Simulation summary

hydrogen interstitial close to the amorphous La2O3/amorphous SiO2 interface, 1.6 Å from interface 2 in a-La2O3, coordinated by 1 La and 1 O in the +1 charge state and by 3 La in the -1 charge state
functional: HSE06
remark: one site in one model; a metastable level; the H stays a proton, with its electrons on the stack's own atoms; this method missed its lab check; includes rebonding
vertical transition level relative to the a-La2O3 valence band maximum, q = -1 → 0: -0.17 eV
lattice relaxation energy following the vertical -1 → 0 transition: 2.44 eV
mass-weighted atomic displacement on charge capture or emission, ΔQ (0/-1): 8.4 amu^½ Å

a-In–Ga–Zn–O with cation ratio In:Ga:Zn = 2:1:2, O atom (bonded to 1 Ga and 3 Zn; 3.97 Å from the defect) at an O vacancy holding one H (charge +1; as H on metal; the missing O was bonded to 1 In and 3 Zn; nearest metals Zn at 1.9 Å, Zn at 2.3 Å, Zn at 2.5 Å, In at 2.8 Å and Zn at 3.8 Å)
functional: LAK on r2SCAN geometries
remark: such values missed their lab check; a learned potential made the glass
C_Q(¹⁷O): 1.52 MHz

HCOOH adsorbed on Ru(0001) precovered with 1.3 hfac per nm², 1.59 nm² cell, hfac: hexafluoroacetylacetonate
functional: rev-vdW-DF2
remark: this method missed its lab check on clean surfaces; an adsorbed state may be short-lived; the clean surface's cell may differ in width
ΔΔE_ads vs. clean surface (positive = weaker binding): -0.30 eV

bare Pt(111), C atom (in C6H5CoO; bonded to O and Co, and to Pt of the surface) of the adsorbed product of the step CoCp(CO)2 → Co(C5H5)(CO)* + CO*, coverage 0.94 per nm²
functional: r2SCAN ΔSCF on r2SCAN+rVV10 geometries
remark: not checked against measurements; not fully relaxed in its magnetic state; the product may have lower forms
C 1s binding energy shift vs. C bound to O and Co in gaseous CpCo(CO)2 (adsorbate-free surface's work function added): -1.31 eV
initial-state part of the C 1s shift (relative to C bonded to O and Co in gaseous CoCp(CO)2, after adding the adsorbate-free surface's work function): 1.48 eV
final-state (screening) part of the C 1s shift (relative to C bonded to O and Co in gaseous CoCp(CO)2, after adding the adsorbate-free surface's work function): -2.79 eV

hydroxyl-terminated bixbyite In2O3(111) with 3.4 bridging OH groups per square nanometer, surface O atom (bonded to H and In, and to Si of the adsorbate; 0.8 Å above the adsorbate-free surface's top heavy atom) beside the adsorbed product of the step O-H* + Si2Cl6 → O-Si(SiCl3)Cl2* + HCl (SiCl3 = trichlorosilyl), surface concentration Γ = 0.56 nm⁻²
functional: r2SCAN ΔSCF on r2SCAN+rVV10 geometries
remark: its lab check passed, but had no case like this; the product may have lower forms
E_B(O 1s) (adsorbate-free surface E_vac = 0, calibrated to one experimental line): 536.44 eV
ΔBE(O 1s) vs. the substrate peak: 2.57 eV
initial-state contribution to the substrate-referenced oxygen 1s binding-energy shift: 1.23 eV
relaxation contribution to the O 1s chemical shift with respect to the substrate peak: 1.34 eV

bare monoclinic HfO2(-111), surface Hf atom (bonded to 6 O, and to Cl of the adsorbate; 1.3 Å below the adsorbate-free surface's top heavy atom; one of 2 alike) beside reacted SiH3Cl (split into SiH3 (on O) and Cl (on Hf)), coverage 0.76 per nm²
functional: r2SCAN on r2SCAN+rVV10 geometries
remark: other products may be lower
initial-state Bader charge of Hf (no core hole): 2.62 e
final-state Bader charge of Hf, including the core-hole charge: 2.74 e
difference between the highest and lowest initial-state Hf 4f7/2 shifts of like atoms: 0.22 eV

MgO [Fm-3m], interstitial H, net spin 0 μB at charge +1 and 1 μB at charge 0
functional: HSE06
remark: one charge is never the lowest (negative U); such energies were too low in their lab check
vertical electron photoionization energy of the defect in charge state 0: 4.95 eV
vertical photoluminescence energy for hole capture at charge 0: 1.59 eV

NbF5* + H* → NbF4* + HF* at the Si-terminated (10-12) facet of NbSi2 with 9.8 H per nm² already preadsorbed, 1.53 nm² of surface per periodic cell
functional: optB88-vdW//rev-vdW-DF2
remark: the same calculation in rev-vdW-DF2 missed its lab check on clean surfaces' barriers; it may split as it lands; the surface itself rearranges; the layer rearranges into a higher form than its reference, and a lower one may exist; the barrier may be too low, as DFT didn't follow the whole path; DFT didn't follow the whole path
activation energy relative to the separately adsorbed reactants: 1.87 eV

IrAl(110)/Pca2_1-HfO2(001)/IrAl(110) heterostructure under short-circuit boundary conditions, 8-cation-layer monodomain film, abrupt interfaces, CsCl-type IrAl electrodes strained to match, cubic fluorite as the polarization reference
functional: PBEsol on r2SCAN+rVV10 geometries
remark: not checked against measurements; sensitive to the k-mesh
out-of-plane electric field E_z inside the film (negative if antiparallel to P): 1.6 MV/cm

Zr atom dissolved interstitially in amorphous W64B20N16, relaxed from the largest voids, site-averaged
functional: r²SCAN
remark: not checked against measurements; a learned potential made the glass
solution energy with respect to elemental bulk Zr: -0.39 eV

a-In–Ga–Zn–O with cation ratio In:Ga:Zn = 1:1:4, Zn atom (bonded to 4 O; to 5 O without the defect; 2.48 Å from the defect) at an O vacancy (charge +2; the missing O was bonded to 1 Ga and 3 Zn; nearest metals Ga at 1.8 Å, Zn at 2.0 Å, Zn at 2.3 Å, Zn at 2.5 Å and Ga at 2.9 Å)
functional: r²SCAN
remark: not checked against measurements; a learned potential made the glass; without the cell's charged background, about 0.2 eV higher per unit of positive charge; with the core hole its sign may differ
Zn 1s binding energy shift in the initial-state approximation, relative to the Zn mean in the pristine film: 0.63 eV
defect-induced initial-state shift in the Zn 1s binding energy of the same atom: 0.96 eV

Ge monovacancy in the vicinity of the Si0.75Ge0.25(001)/SiO2 interface with Si0.75Ge0.25 epitaxially strained to Si, distance into Si0.75Ge0.25 from interface 1: 2.1 Å, first coordination shell of 1 Ge and 3 Si
functional: HSE06
remark: one site in one model; one charge is only metastable; the defect moves or rebonds away from this site; includes a wider rearrangement of the stack; its rebonding leaves an atom further out short of a bond; this method missed its lab check; includes rebonding
lattice relaxation energy following the vertical -2 → -1 transition: 0.68 eV
mass-weighted atomic displacement on charge capture or emission, ΔQ (-1/-2): 11.6 amu^½ Å

InSb:Se (F-43m, N_Se = 4.5×10²⁰ cm⁻³, 3.12% of Sb sites), periodically arranged neutral impurities, cell dimensions from r2SCAN+rVV10 for the undoped crystal, no spin-orbit interaction
functional: TASK on r2SCAN geometries
remark: the same calculation in HSE06 missed its lab check; the sampled k-points may miss some valleys
optical effective mass of electrons m*_opt: 0.209 m0
unscreened plasma frequency: 1.72 eV

OH-terminated anatase TiO2(001) (4.7 terminal OH nm⁻²), Al atom (bonded to 2 C and Cl, and to O of the surface) of intact adsorbed AlMe2Cl, surface concentration Γ = 0.78 nm⁻²
functional: r2SCAN ΔSCF on r2SCAN+rVV10 geometries
remark: not checked against measurements; the real surface's full reconstruction is left out; at best metastable, as a reacted form is lower
Al 2p3/2 BE shift from the vapor-phase Me2AlCl value for Al with bonds to 2 C and Cl: -2.12 eV
ΔE_IS(Al 2p3/2) vs. Al bonded to 2 C and Cl in gaseous AlMe2Cl: -0.83 eV
Al 2p3/2 CLS final-state contribution (ref. Al bonded to 2 C and Cl, gaseous AlMe2Cl): -1.29 eV

8-formula-unit CaTiO3 perovskite supercell with 2 Ba substituted for Ca and 2 Hf for Ti, monoclinic Cc, single special quasirandom structure at zero stress, pseudocubic axes a ≤ b ≤ c
functional: LDA
remark: not checked against measurements
a: 3.857 Å
cell parameter along the b axis: 3.857 Å
c lattice parameter: 3.906 Å
cell volume per formula unit: 58.10 Å^3

the reaction NiCl2* → NiCl* + Cl* on Ni-terminated δ-Ni2Si(100) (axes b < a < c) precovered with 5.7 Cl per nm², 1.05 nm² cell
functional: r2SCAN+rVV10//rev-vdW-DF2
remark: the same calculation in rev-vdW-DF2 missed its lab check on clean surfaces' barriers; an adsorbed state may be short-lived; it may split as it lands; the saddle has no imaginary mode on a rigid slab
E_TS − E_IS, with the adsorbed reactant as initial state: 0.76 eV